DFT results

Task: estimate the r²SCAN+SOC result for the Se_{S} defect (site 2 of 3) in Ag2GeS4Sb (#31) (1-in-16 replacement) (remark: doubtful: the cells may differ in a second way, such as a distortion that only some of them made, so their differences needn't come from the stated change).
Answer: density of electronic states g(E) within roughly 0.4 eV on either side of the Fermi level 0.123 states/eV per atom

Q: What does HSE06 give for Ru7Ir5 (P3m1)?
A: The density of electronic states g(E) within roughly 0.4 eV on either side of the Fermi level is 0.653 states/eV per atom.

Q: What does r²SCAN give for the Sn_{Co} defect in AlCo2Si2 (#164) (1-in-12 replacement)?
A: The density of electronic states g(E) within roughly 0.4 eV on either side of the Fermi level is 0.233 states/eV per atom.

Q: What does r²SCAN+SOC give for the Va_{C}[0] defect in AuC2Nb4Si (#187) (supercell of 32 atoms)?
A: The density of electronic states g(E) within roughly 0.4 eV on either side of the Fermi level is 0.503 states/eV per atom.